{"compound": "H atom loss from gaseous BH₂F to form BHF", "method": "B2GP-PLYP-D3(BJ)//ωB97X-D3(BJ)", "remark": "not checked against measurements", "dissociation energy at 0 K [eV]": 4.38}
{"compound": "gas-phase dissociation TaF5(NMe3) → TaF5 + NMe3", "method": "ωB97M-V//ωB97X-D3(BJ)", "remark": "not checked against measurements", "dissociation energy at 0 K [eV]": 1.48}
{"compound": "I atom loss from gaseous NI₂ to form NI", "method": "r2SCAN-D4//ωB97X-D3(BJ)", "remark": "not checked against measurements", "dissociation energy at 0 K [eV]": 1.28}
{"compound": "SiH(NH₂)₂(g) dissociating to SiH(NH₂)(g) and NH₂(g)", "method": "r2SCAN-D4//ωB97X-D3(BJ)", "remark": "not checked against measurements", "dissociation energy at 0 K [eV]": 2.90}
{"compound": "the gas-phase dissociation EtOH → C2H5 + OH", "system": "parent molecule: ethanol", "method": "CCSD(T)//ωB97X-D3(BJ)", "remark": "not checked against measurements", "dissociation energy at 0 K [eV]": 3.96}
{"compound": "(CF₃)₂CO(g) dissociating to CF₃CO(g) and CF₃(g)", "system": "parent molecule: hexafluoroacetone", "method": "B2GP-PLYP-D3(BJ)//ωB97X-D3(BJ)", "remark": "not checked against measurements", "dissociation energy at 0 K [eV]": 3.36}
{"compound": "Cl atom loss from gaseous MoH₂Cl₂ to form MoH₂Cl", "method": "CCSD(T)//ωB97X-D3(BJ)", "remark": "not checked against measurements", "dissociation energy at 0 K [eV]": 3.97}
{"compound": "Br atom loss from gaseous SF₅Br to form SF₅", "method": "ωB97M-V//ωB97X-D3(BJ)", "remark": "not checked against measurements", "dissociation energy at 0 K [eV]": 1.82}